DFT (r2SCAN) run on tetragonal HfZrC2 (P4/mmm), (001) slab finished: surface formation energy = 1.79 J/m^2
r2SCAN+rVV10 run on tetragonal In2BiSb (I-42d) finished: atomic volume = 36.2 A^3/atom
DFT (r2SCAN) run on cattierite (CoS2), (201) slab finished: surface formation energy = 0.84 J/m^2
r2SCAN+rVV10 run on monoclinic CaSbO2Cl (P21/m), (100) slab finished: valence band maximum below the vacuum level = 6.73 eV